DFT results

- Zn3Pd2CoHf3 [P-62m]: r²SCAN mean Bader charge (Hf) 1.46 e, mean Bader charge (Co) -1.74 e, mean Bader charge (Pd) -0.98 e, mean Bader charge (Zn) -0.23 e
- C12H8CuN5S2 [P-1]: r²SCAN+rVV10 nearest neighbours (C–H) 1.08 Å, nearest neighbours (C–N) 1.17 Å, nearest neighbours (C–S) 1.78 Å, nearest neighbours (Cu–N) 1.90 Å
- Sc2Rh5B2Sb [P4/mbm]: r²SCAN permittivity at 633 nm (ε1) 6.6, permittivity at 633 nm (ε2) 18
- W2TaSe2S4 [P3m1]: r²SCAN+rVV10 net magnetic moment 0.1 μB/atom
- Ag5Bi2Br12 [P-1]: r²SCAN+rVV10 nearest neighbours (Ag–Br) 2.67 Å, nearest neighbours (Bi–Br) 2.85 Å
- Na2Ag2NpSe4 [C2/m]: r²SCAN distance to the next valence band of its spin 0.32 eV
- Ga8CoLu2 [P4/mmm]: r²SCAN bulk modulus 90 GPa
- Ba2TeI2 [P-3m1]: HSE06 calculated band gap 3.3 eV